Si (Fd-3m), Si PKA, one simulation of a primary knock-on atom with 4 bonds to silicon, 0 K cell of 144 atoms, launched with 17.2 eV roughly 3° off [100] and 52° from head-on toward a bonded neighbor, launch line passing 1.9 Å from the silicon atom 1.4 Å ahead; r2SCAN molecular dynamics (remark: from the last frame, without relaxing); number of silicon vacancies remaining 1; number of surviving interstitials, off-site atoms and antisites 2; N_repl (same-species replacements) 1; final displacement of the primary knock-on atom 5.3 Å